According to r2SCAN, Co4Ga3 in I4/mmm (remark: the magnetic order is undecided) has a site magnetic moment (max.) of 1.77 μB, a Js of 0.00 T, a magnitude of the spin polarisation of the Fermi-level density of states of 0.00 % and an energy change from FM to the most stable non-FM ordering of -10 meV per magnetic atom.